Calculated properties

AlZnPdSc (#216)
functional: GGA-PBE
a: 6.392 angstrom
volumetric mass density: 6.199 g cm⁻³
average nearest-neighbor distance: 2.768 angstrom
minimum interatomic distance: 2.768 angstrom

Ba3HfPb2O9 (P4/mmm)
functional: r²SCAN
a: 4.249 angstrom
c-axis length: 12.74 angstrom